Calculated properties

Li2MnN2H2 (space group Ibam) by r²SCAN -> formation energy -0.55 eV per atom
AgZrF6 (space group I4/mmm) by r²SCAN -> formation energy -2.95 eV per atom